Calculations on a neutral Cu vacancy in Ba2ThCu2Se5 (C2/m) (30-atom cell, from the pure elements) with DFT (PBEsol) yield a formation energy of 0.73 eV.
Calculations on a neutral Ir-on-Hf antisite (site 1 of 3) in Hf6Ir5Rh (P-1) (24-atom cell, from the pure elements) with MS-B86bl (remark: doubtful: it includes the strain energy of another functional's geometry) yield a formation energy of 3.16 eV.
With DFT (PBEsol), we obtain for a neutral Al vacancy (next to 4 Al, 9 Co and 1 Cu) in Co3CuAl2 (P4mm) (24-atom cell, from the pure elements) a formation energy of 3.30 eV.
Calculations on the neutral Hf vacancy in cubic HfPtNi4 (F-43m) (24-atom host supercell, chemical potentials taken from the elemental phases) with DFT (LDA) (remark: doubtful: it includes the strain energy of another functional's geometry) yield a formation energy of 6.71 eV.